## triclinic Ba₃Ca₈Sr₃ (space group P1̄, no. 2), neutral vacancy on the Ca sublattice (next to 4 Ba, 6 Ca and 2 Sr), 28-atom simulation cell, with respect to the elemental phases
r²SCAN results
formation energy E_f: 1.1 eV

## monoclinic Al₃CuIr₃ (space group Cm, no. 8)
GGA-PBEsol results
lattice constant a: 4.794 Å
lattice parameter b: 2.761 Å
lattice parameter c: 14.82 Å
crystal density: 12.28 g/cm^3
mean nearest-neighbor separation: 2.579 Å
mean Ir–neighbor distance (12 nearest neighbors): 2.702 Å

## rhombohedral Al₂CN₂Ti₅ (space group R3̄m, no. 166), Pb atom occupying a Ti lattice site (next to 6 N), 1/20 substitution
r²SCAN results
substitution energy E_sub: 9.8 eV

## FeGa3 (space group P42/mnm), Rh substituting for Ga (2-fold site), 1 in 24
r²SCAN results
remark: doubtful: the moment doesn't fit the electron count, so bands are partly filled on this k-mesh
calculated ε(lowest unoccupied) − ε(highest occupied): 0.000 eV

## InAl4N5 (space group I-4)
r²SCAN+SOC results
formation energy: -1.3 eV atom⁻¹

## orthorhombic Al₆CoCu₂Ni₃ (space group Amm2, no. 38), neutral antisite Al on the Ni sublattice (site 1 of 3), 24 atoms per supercell
HSE results
electronic density of states near the Fermi level (within about 0.4 eV): 0.169 states/eV per atom
spin polarisation in the vicinity of the Fermi level: -9.30 %
total spin moment m_s of the cell: 2.333 Bohr magnetons
highest spin moment of any atom: 1.371 Bohr magnetons

## Zr3N2 (space group R3m), (11-20) surface, 8.0 Å film
HISS results
electron work function: 3.3 eV

## tetragonal Ag₇AuTi₄ (space group I4mm, no. 107)
OFR2 results
remark: doubtful: it includes the strain energy of another functional's geometry
formation energy: 0.0 eV atom⁻¹

## trigonal Ta₂W (space group P3̄m1, no. 164), (101̄1) face, 9.2 Å thick film
optB88-vdW results
electron work function: 3.7 eV

## hexagonal ScTe (space group P6₃/mmc, no. 194), Sb atom occupying a Sc lattice site, 1/16 substitution
optB88-vdW results
electronic density of states near the Fermi level (within about 0.4 eV): 0.731 states/eV per atom

## hexagonal AlC₂GeTi₄ (space group P6̄m2, no. 187), neutral antisite Al on the Ti sublattice (site 1 of 2), 32-atom simulation cell, with respect to the elemental phases
r²SCAN+rVV10 results
remark: doubtful: it includes the strain energy of another functional's geometry
formation energy E_f: 1.8 eV

## triclinic ordered GaAs₀.₅Sb₀.₅ (space group P1, no. 1)
r²SCAN results
lattice constant a: 4.177 Å
lattice parameter b: 7.216 Å
lattice parameter c: 7.230 Å

## weberite Ca₂O₇Sb₂, Sn atom occupying a Sb lattice site (site 1 of 2), 1/8 substitution
GGA-PBEsol results
total spin moment m_s of the cell: 1 Bohr magnetons
highest spin moment of any atom: 0.170 Bohr magnetons

## orthorhombic AlGa₂Mn₃ (space group Cmmm, no. 65)
PET-OMat-S (machine-learned potential) results
formation energy: -0.2 eV atom⁻¹

## NiAs-type AlAs (space group P6₃/mmc, no. 194), Se atom occupying an Al lattice site, 1/18 substitution
r²SCAN+D3(BJ) results
electronic density of states near the Fermi level (within about 0.4 eV): 0.185 states/eV per atom

## Sc2SnN (space group P63/mmc), (11-20) surface, 4.9 Å film
r²SCAN results
electronic density of states near the Fermi level (within about 0.2 eV): 0.961 states/eV per atom